compound	symmetry	system	functional	remark	result
tetragonal BaTiO3	P4mm	B on Ba's site	DD-RSH-CAM	the perfect host is probably unstable at 0 K; this method missed its lab check on levels	emission width at 300 K (hole capture at charge 0) 0.77 eV
wurtzite CoO(0001) with 5.7 bridging OH per nm² (a model of native cobalt oxide)	-	reaction [C5H7O2]* + HfCl4 → Cl* + [C5H7O2]HfCl3* at a full inhibitor layer of acetylacetone (enol) (bound by Hacac + OH* → C5H7O2* + H2O; 2.8 per nm²), A = 1.40 nm², P = 10 Pa	transition-state theory on r²SCAN+rVV10	not checked against measurements; from a constrained structure, not a true saddle; other bonds change too; with estimated vibrations	log10 of the reverse rate constant in s⁻¹ (250 °C) 2.8
gaseous MoCpBr2⁺	-	triplet, cation of: dibromo(cyclopentadienyl)molybdenum	ωB97X-D3(BJ)	-	zero-point energy 2.395 eV
a layer of atomic N on the Al-terminated RuAl(100) surface	-	9.8 N atoms/nm²	r²SCAN+rVV10 on rescaled rev-vdW-DF2 geometries	the same calculation in rev-vdW-DF2 missed its lab check on pure metals	mean adsorption energy per N atom (N taken from gaseous NH3 minus 3/2 H2, negative if exothermic) 0.16 eV
pair of neutral Si and Ag atoms in vacuum	-	spin-polarized (unrestricted), lowest state found	scalar-relativistic CCSD(T)	unlike r2SCAN's	net number of unpaired spins (1.4 Å apart) 1; net number of unpaired spins (1.5 Å apart) 1
CaSi2 (calcium silicide)	R-3m	substitutional O (O_Si) in the off-centre configuration, Si 6c site with nearest-neighbor Si at 2.43 Å	DFT-r2SCAN	not checked against measurements	formation energy relative to that of O's most stable site (extreme Ca-rich limit, where a native defect costs no energy) 2.06 eV; formation energy relative to that of O's most stable site (extreme Si-rich limit, where a native defect costs no energy) 3.47 eV; formation energy relative to that of O's most stable site (chemical potentials midway between their two extremes) 2.77 eV
amorphous SiO2 with 4.1 OH per nm², carrying the product of Mo(CO)6 → Mo(CO)5* + CO	-	reaction Mo(CO)5* + H2 → Mo(CO)4(H2)* + CO, 1.45 nm² cell	optB88-vdW//r²SCAN+rVV10	not checked against measurements; a higher saddle may lie on the way; an unconfirmed saddle; one patch of a glass that a learned potential made; the slab has a lower form	activation barrier (from the adsorbed state) 1.20 eV; transition-state energy (relative to the separated reactants) 1.11 eV
aqueous Si(OH)2-NH in the ring Si(OH)2NH(SiH2NH)2	-	before any attack on the bond shown by the dash	B3LYP-D4/C-PCM	-	Si-N distance (bond to the leaving group) 1.714 Å
amorphous gallium-zinc oxide (2:1 Ga:Zn)	-	O atom (bonded to 2 Ga and 1 Zn at 1.81 to 2.04 Å), melt-quench model no. 2, without defects	HSE06 on r²SCAN geometries	such values missed their lab check; a learned potential made the glass	quadrupole coupling C_Q of ¹⁷O 4.12 MHz
dissociation of adsorbed CHOH into COH* and H* on Al-terminated θ-CuAl2(001)	-	-	r²SCAN+rVV10//rev-vdW-DF2	not checked against measurements	reaction energy (each species adsorbed separately) 1.33 eV
4H hexagonal Ag	-	J ∥ [1-100] on (11-20), single crystal, Fuchs-Sondheimer-type diffuse surfaces with p = 0	r²SCAN + a Boltzmann size-effect model	not checked against measurements	square-wire resistivity at 295 K (5 nm wide) 21.8 μΩ cm; square-wire resistivity at 295 K (10 nm wide) 11.8 μΩ cm; square-wire resistivity at 295 K (20 nm wide) 6.75 μΩ cm
pair of neutral V and Ir atoms in vacuum	-	spin-polarized (unrestricted), lowest state found	scalar-relativistic Hartree-Fock	unlike r2SCAN's	net number of unpaired spins (0.35 Å apart) 0.00; net number of unpaired spins (0.45 Å apart) 4
dissociation of adsorbed CoH into adsorbed Co and adsorbed H on Al/Co-terminated CoAl(110)	-	-	harmonic transition-state theory on RPBE//rev-vdW-DF2	may include the slab's own magnetism; the program warned about an electronic state	log10 of the backward rate constant in s⁻¹ (300 °C, per site at unit coverages) 9.0
Pca2_1 Hf0.5Zr0.5O2:Si with 3.12% Si on the cation sublattice and 1.56% uncompensated O vacancies on the O sublattice	-	fully relaxed, one Zr16Hf15SiO63 special quasirandom structure (SQS), single-domain, x_1 along the long axis and x_3 along P, with P referenced to fluorite	DFT-PBEsol	not checked against measurements	elastic constant C44 81 GPa; elastic constant C55 83 GPa; elastic constant C66 113 GPa
amorphous In2O3	-	H atom (neighbours In at 1.80 Å (which has 4 O); nearest O at 2.85 and 2.94 Å) at an O vacancy holding one H (charge 0; as H on metal; the missing O was bonded to 3 In; nearest metals In at 2.1 Å, In at 2.5 Å, In at 2.5 Å, In at 3.3 Å and In at 3.6 Å)	LAK on r²SCAN geometries	not checked against measurements; a learned potential made the glass; it may ionize in a larger cell; this form is never the stable one in HSE06	isotropic ¹H hyperfine coupling 31.9 MHz; principal ¹H hyperfine value (smallest in size) 27.0 MHz; principal ¹H hyperfine value (middle in size) 27.4 MHz; principal ¹H hyperfine value (largest in size) 41.2 MHz
gas-phase reaction [InF]2 → 2 InF	-	-	ωB97M-V//PBE0-D3(BJ)	-	dissociation enthalpy at 298 K 136.4 kJ/mol; Gibbs energy of reaction at 298 K and 1 bar 96 kJ/mol; Gibbs energy of reaction at 500 K and 1 bar 68 kJ/mol; Gibbs energy of reaction at 700 K and 1 bar 41 kJ/mol
TiN (titanium nitride)	Fm-3m	N lattice sites left vacant at random, 5.8 defects per 100 lattice sites, i.e. 12% of the N sublattice	DFT-PBEsol	-	root-mean-square displacement of the atoms from their lattice sites 0.05 Å; largest principal strain against the perfect crystal at equal volume (in any cell, uncertain by up to 2 points) 0.2 %
F on O's site in amorphous In-Ga-Zn oxide (In:Ga:Zn = 2:1:3)	-	at an O site originally bonded to Ga at 1.84 Å, Zn at 2.00 Å, Ga at 2.15 Å, In at 2.18 Å	HSE06 (relaxed in HSE06)	a learned potential made the glass; not checked against measurements; one site in one model	reaction energy of filling the O vacancy (negative if favourable) (from ½F2, charge 0 when empty and +1 when filled, Fermi level at the conduction band minimum) -4.30 eV
Al-substituted polar orthorhombic ZrO2 with Al on 6.25% of cation sites and 1.56% of the O sites vacant to compensate it	-	ε_xx = ε_yy = -2% referred to the polar phase's (001) plane, this phase's own lowest-energy orientation, one SQS realization, Zr30Al2O63	DFT (LDA)	not checked against measurements	energy relative to the polar Pca21 film -20.7 meV per formula unit
Si dangling bond back-bonded to three O atoms near the Si(110)/SiO2 interface, model 2	-	3.5 Å deep in a-SiO2, measured from interface 1	DFT-HSE06	one site in one model; not converged with the cell's size; this method missed its lab check; includes rebonding	mass-weighted displacement ΔQ between the charge states (+1/0) 8.8 amu^½ Å
hcp Mg	-	relaxed using the r2SCAN functional	DFT-r2SCAN	-	ballistic conductance per area (across the (0001) plane) 0.711 ×10¹⁵ S/m²; ballistic conductance per area (across the (10-10) plane) 0.686 ×10¹⁵ S/m²; ballistic conductance per area (across the (11-20) plane) 0.697 ×10¹⁵ S/m²; ballistic conductance per area (across the (10-11) plane) 0.709 ×10¹⁵ S/m²
aqueous cleavage of the In-O bond of In(OH)2(H2O)-OSi(OH)3 (a cluster model of a silicate of In) by water	-	hydrolysis in pure H₂O, 3 explicit waters in addition to the reactants	PBE0-D3(BJ)/SMD//B3LYP-D4	this method missed its lab check; includes the metal's uptake of water; the metal may hold too few waters; forms with a further bridge, which can be much lower, were left out	Gibbs energy of the reactant complex relative to the separated reactants (25 °C) -26.7 kJ/mol; Gibbs energy of the transition state relative to the separated reactants (In-O breaks, 25 °C) 5.0 kJ/mol; Gibbs energy of the product complex relative to the separated reactants (25 °C) -15.4 kJ/mol
Ta(NMe2)5 adsorbed on amorphous Al2O3 with 7.2 OH per nm²	-	coverage 0.45 per nm², reacted: TaC10H31N5 (with H from the surface, on O)	rev-vdW-DF2//r²SCAN+rVV10	not checked against measurements; one small patch, and a learned potential made the glass; the surface is metastable, as it has a lower form; other products may be lower	reactive adsorption energy from the gas (negative if exothermic) -1.63 eV
pristine W(110)	-	reaction Hf(NMe2)4 → C8H23HfN4* + H* (by C-H scission; Hf(NMe2)4 = tetrakis(dimethylamido)hafnium) at a full inhibitor layer of butanethiol (bound by BuSH → C4H9* + S* + ½ H2; 2.7 per nm²), A = 1.48 nm², P = 10 Pa	transition-state theory on r²SCAN+rVV10	not checked against measurements; assumes that the H is carried off; with estimated vibrations	log10 of the net rate per site in s⁻¹, ignoring competing reactions (150 °C) -4.4; log10 of the net rate per site in s⁻¹, ignoring competing reactions (250 °C) -4.9; log10 of the net rate per site in s⁻¹, ignoring competing reactions (350 °C) -5.1
first-order saddle point on the gas-phase ligand-exchange pathway from WF6 + AlH(CH3)2 to WHF5 + Al(CH3)2F	-	spin multiplicity 1, reaction step 1/2	ωB97X-D3(BJ)	-	W-F distance (bond that the reaction breaks) 1.92 Å; W-F Mayer bond order (bond that the reaction breaks) 0.76; Al-H distance (bond that the reaction breaks) 1.61 Å; Al-H Mayer bond order (bond that the reaction breaks) 0.83; W-H distance (bond that the reaction forms) 2.87 Å; W-H Mayer bond order (bond that the reaction forms) 0.13
dissociation of TaO2 into TaO and O in the gas phase	-	-	CCSD(T)//ωB97X-D3(BJ)	not checked against measurements	bond dissociation energy at 0 K 6.65 eV
intermetallic IrAl	Pm-3m	Cr_Ir at the (110) APB, displacement vector 1/2[1-11], after lateral displacement from the ideal structure	DFT-r2SCAN	-	Bader charge of Cr (on the site nearest the fault plane) 0.38 e; distance from Cr to its nearest atom (on the site nearest the fault plane) 2.645 Å; Bader charge of Cr (far from the fault) 0.32 e; distance from Cr to its nearest atom (far from the fault) 2.626 Å; relaxation volume (far from the fault) 1.1 Å³
the reaction MoOCl* → MoCl* + O* on Si-terminated hexagonal MoSi2(10-11)	-	-	optB88-vdW//rev-vdW-DF2	the same calculation in rev-vdW-DF2 missed its lab check	activation barrier from the adsorbed reactant 0.38 eV
first transition state (TS1) in the aqueous reaction of F⁻ with SiH2(OH)-Ge(SiH3)3 (SiGe model cluster, Si-Ge scission)	-	3 further explicit waters, etchant at 1 mol/L, associative path; at this point: Si-F forms	B3LYP-D4/C-PCM	-	Si-Ge distance (bond to the leaving group) 2.394 Å; magnitude of the imaginary frequency 112 cm-1; Si-F distance (forming bond) 2.206 Å; angle between the forming bond and the bond to the leaving group 82 degrees
wurtzite AlN with Mg on 8.33% of the cation sites and Zr on 8.33% of the cation sites	-	(0001) film at +2% biaxial strain, one quasi-random Al40Mg4Zr4N48 cell	DFT (LDA)	the same calculation in HSE06 missed its lab check	calculated band gap (counting any defect levels) 2.39 eV
amorphous In-Ga oxide (In:Ga = 1:1)	-	O atom (bonded to 2 In and 1 Ga; 2.86 Å from the defect) at an O vacancy holding one H (charge -1; as H on metal; the missing O was bonded to 3 In; nearest metals In at 1.6 Å, In at 2.1 Å, Ga at 3.1 Å, In at 3.5 Å and In at 3.6 Å)	DFT-r2SCAN	not checked against measurements; a learned potential made the glass; it may ionize in a larger cell; metals trap two of the electrons, and in HSE06 such forms are almost never as stable as charge +1; without the cell's charged background, about 0.2 eV higher per unit of positive charge; with the core hole its sign may differ	initial-state O 1s binding-energy shift (relative to its element's mean in the defect-free film) -0.37 eV; initial-state O 1s binding-energy shift (relative to the same atom without the defect) 0.09 eV
gaseous TaCl(OMe)⁻	-	triplet, anion of: chloro(methoxo)tantalum	ωB97X-D3(BJ)	a ground state's spin is unsure	Ta-Cl distance 2.381 Å; Ta-O distance 1.890 Å; Cl-Ta-O angle 179 degrees